monoclinic SbTeSe3 in P2_1/m, no. 11 | Meep, on r2SCAN+rVV10 | extinction ratio of the wire grid at 193 nm 10.8 dB | WGP transmittance at 193 nm 23 %